Simulation summary

Within RPBE//rev-vdW-DF2, H₂(a) + O(a) → OH(a) + H(a) on Mo(321) is found to have a barrier height from the separately adsorbed reactants of 0.80 eV.

A freestanding 0.74-nm-thick (111)-oriented thin film of nickel monoaluminide (NiAl) (space group Pm3̄m, no. 221) (thickness 9 atomic layers, two Al-terminated surfaces, plus an ordered top-side N adlayer, areal density 7.1 at./nm²) was studied in PBEsol on rescaled r2SCAN geometries, where its Fermi-level DOS normalized per conductor atom equals 0.774 states/(eV atom).